crystal, space group, method, unit-cell parameter a [Å], c-axis lattice parameter [Å], density [g/cm^3], average nearest-neighbor distance ⟨dNN⟩ [Å], shortest Mo–X distance (X in the first shell) [Å], largest Mo–ligand distance in the first coordination shell [Å]
W3MoS4Te4, P3m1, rev-vdW-DF2, 3.344, 26.49, 8.327, 2.557, 2.433, 2.719